Simulation summary

Compound; Space group; Theory; Phonon free energy F_ph(50 K) [meV per atom]; Phonon free energy F_ph(100 K) [meV per atom]; Phonon free energy F_ph(200 K) [meV per atom]; Phonon free energy F_ph(298 K) [meV per atom]; Phonon free energy F_ph(600 K) [meV per atom]; Phonon free energy F_ph(1000 K) [meV per atom]
Y₆Pt₁₃Ga₄; #229; DFT (r2SCAN); 22; 17; -8; -45; -201; -468